Task: estimate the DFT (LDA) result for a sheet of GeBiInTe4 (+1% biaxial strain in its plane) (remark: doubtful).
Answer: reciprocal of the direction-averaged inverse hole effective mass 0.331 m₀

Q: What does DFT-PBEsol give for Ge9Si (R3m) (biaxially strained by -0.5% in the (0001) plane) (remark: doubtful: the gap is so narrow that the bands may be inverted)?
A: The reciprocal of the direction-averaged inverse hole effective mass is 0.039 m₀.